First-principles data

According to DFT-r2SCAN, the (010) face of monoclinic O3RhSc (space group P21/c) (terminated by half a layer of O, with O and 2 Rh beneath, from the bulk band edges) has an ionization potential of 5.47 eV.
At the DFT-HSE06 level, the (100) face of tetragonal P2S8Zn3 (space group P-4n2) (terminated by half a layer of P2S4, with 2 S beneath, from the bulk band edges) shows an ionization potential of 6.92 eV.
According to DFT-r2SCAN, the (112) face of tetragonal InNi2SbZr2 (space group I-42d) (InSb-terminated, with 2 Ni beneath, from the bulk band edges) has an ionization potential of 4.79 eV.
At the DFT-HSE06 level, the (01-15) surface of CoAuS2 (space group R-3m) (ending in half a plane of Au over S, from the bulk band edges) shows an ionization potential of 5.71 eV.
At the r2SCAN+rVV10 level, the (001) face of monoclinic PbS3 (space group P21/m) (S-terminated, with S and S beneath, from the bulk band edges) shows an ionization potential of 5.00 eV.
At the DFT-HSE06 level, the (10-1) surface of C10H14N2O8P2Zn2 (space group P21/c) (ending in H over O (out of HO2), 2 H, half a plane of H and HO2, from the bulk band edges) shows an ionization potential of 7.27 eV.
At the DFT-HSE06 level, the (100) face of orthorhombic potassium pentachlorooxomolybdate(V) (space group Pnma) (terminated by half a layer of O2Cl2, with Mo, 2 Cl, 2 K, Cl, 2 Cl, Cl, 2 K, 2 Cl, Mo and O2Cl2 beneath, from the bulk band edges) shows an ionization potential of 7.42 eV.
According to DFT-HSE06, the (21-31) surface of Y3ZrO6 (space group R-3) (ending in O over Zr, from the bulk band edges) has an ionization potential of 2.91 eV.
At the DFT-HSE06 level, the (100) face of monoclinic FeSSb (space group P21/c) (Sb-terminated, with Fe beneath, from the bulk band edges) shows an ionization potential of 5.21 eV.
At the DFT-HSE06 level, the (22-1) surface of ZrPN3 (space group C2/c) (ending in 2 N over N, from the bulk band edges) shows an ionization potential of 6.98 eV.
According to DFT-r2SCAN, the (021) surface of TlFe2Se2 (space group Cmcm) (ending in half a plane of Fe over Se, from the bulk band edges) has an ionization potential of 3.65 eV.
According to DFT-HSE06, the (11-20) face of rhombohedral MgSSeZn (space group R3m) (MgSSeZn-terminated, with MgSSeZn beneath, from the bulk band edges) has an ionization potential of 6.45 eV.
At the DFT-HSE06 level, the (010) face of orthorhombic gallium(II) oxide (space group Imm2) (terminated by half a layer of O, with Ga beneath, from the bulk band edges) shows an ionization potential of 7.67 eV.
According to DFT-HSE06, the (1-10) face of triclinic Ag2AsPSe4 (space group P1) (Se-terminated, with P, Se and Ag beneath, from the bulk band edges) has an ionization potential of 6.74 eV.
At the DFT-r2SCAN level, the (111) face of orthorhombic O7Sn2Sr3 (space group Cmcm) (O-terminated, with Sr beneath, from the bulk band edges) shows an ionization potential of 5.19 eV.
At the DFT-r2SCAN level, the (012) face of monoclinic strontium metagermanate (space group P21/c) (O-terminated, with 3 O beneath, from the bulk band edges) shows an ionization potential of 6.81 eV.
At the r2SCAN+U level, the (110) surface of double perovskite Ba2MnWO6 (space group Fm-3m) (ending in 2 O over Ba2MnWO2, from the bulk band edges) shows an ionization potential of 5.19 eV.
According to DFT-HSE06, the (101) face of tetragonal BeCu2Se4Si (space group I-42m) (terminated by half a layer of Be, with Se beneath, from the bulk band edges) has an ionization potential of 5.82 eV.
At the DFT-r2SCAN level, the (111) face of half-Heusler GePtTi (Ge-terminated, with Pt beneath, from the bulk band edges) shows an ionization potential of 5.11 eV.
At the r2SCAN+rVV10 level, the (10-3) face of monoclinic S3V (space group P21/m) (terminated by S (out of VS), with S, S, V (out of VS) and VS beneath, from the bulk band edges) shows an ionization potential of 5.09 eV.
At the DFT-r2SCAN level, the (110) face of cubic perovskite rubidium trifluorocadmate (terminated by half a layer of F, with RbCdF beneath, from the bulk band edges) shows an ionization potential of 7.52 eV.
According to DFT-r2SCAN, the (011) face of triclinic AgAuF5 (space group P-1) (F-terminated, with F and AgAuF beneath, from the bulk band edges) has an ionization potential of 8.18 eV.
According to DFT-HSE06, the (0001) face of rhombohedral PbSb2Te4 (space group R-3m) (Te-terminated, with Sb beneath, from the bulk band edges) has an ionization potential of 4.89 eV.
According to r2SCAN+U, the (311) face of cubic O4TiV2 (space group Fd-3m) (terminated by half a layer of V, with 4 O beneath, from the bulk band edges) has an ionization potential of 3.84 eV.